First-principles data

| Crystal | Space group | Case | Functional | Remark | Heat of formation [eV per atom] |
|---|---|---|---|---|---|
| Hf3TiN4 | Pm-3m | - | GGA-PBEsol | - | -1.96 |
| gallium chloride Ga₄Cl₇ | R3̄m | - | GGA-PBEsol | - | -0.94 |
| Cd₃Pb₂SiCl₁₈ | - | 2D sheet | PET-MAD-S 1.6+D3(BJ) (machine-learned potential) | - | -1.11 |
| Mn6TaPtN2 | P4/mmm | - | GGA-PBE | doubtful | -0.29 |
| EuGe2-type strontium digermanide | - | - | PET-OMat-S (machine-learned potential) | - | -0.51 |
| TiTa2Ge2Si4 | C2 | - | r²SCAN | doubtful: it includes the strain energy of another functional's geometry | -0.39 |
| YAg2InH8 | I-4 | - | LDA | doubtful: it includes the strain energy of another functional's geometry | -0.04 |
| tetragonal potassium hexabromotellurate | - | - | PET-MAD-S 1.6 (machine-learned potential) | - | -1.29 |
| Sc2InGaO6 | R3 | - | GGA-PBE | doubtful: it includes the strain energy of another functional's geometry | -2.61 |
| sodium zinc tin oxide Na₂ZnSnO₄ | C222₁ | - | MACE-MPA-0+D3(BJ) (machine-learned potential) | - | -1.75 |
| yttrium lutetium aluminum oxide YLuAl₂O₆ | I4̄2m | - | r²SCAN | - | -3.56 |
| Pd2Pt2SeSTe2 | P3m1 | - | GGA-PBEsol | doubtful: it includes the strain energy of another functional's geometry | -0.21 |
| In2CO | Fd-3m | - | MACE-MPA-0 (machine-learned potential) | - | 0.02 |
| intermetallic AuCu₃In₂ | P6̄m2 | - | WC | doubtful: it includes the strain energy of another functional's geometry | 0.04 |
| Mg2Zn3O5 | I-4m2 | - | r²SCAN | doubtful: it includes the strain energy of another functional's geometry | -2.15 |
| lanthanum tungsten nitride | R3c | - | GGA-PBE | doubtful: it includes the strain energy of another functional's geometry | -1.01 |